Computed values

With PW91, we obtain for BaSrCa2F8 (P2/m) (remark: doubtful: it includes the strain energy of another functional's geometry) an energy relative to the composition-weighted average of BaCaF4 and SrCaF4 in their R-3m forms of 4.676 meV/atom.